Simulation summary

Q: What does rev-vdW-DF2 give for SiHI2 adsorbed on the Ru/Si-terminated (110) facet of RuSi with CsCl-type structure at an Cl precoverage of 7.2 per nm² (0.97 nm² cell) (remark: the layer rearranges into a higher form than its reference, and a lower one may exist)?
A: The shortest interfacial I–Ru bond, adsorbate I to surface Ru is 2.74 Å, the shortest interfacial Si–Ru bond, adsorbate Si to surface Ru is 2.41 Å, the longest I–Si bond in the adsorbed species is 2.62 Å and the Si–H bond distance in the adsorbate is 1.48 Å.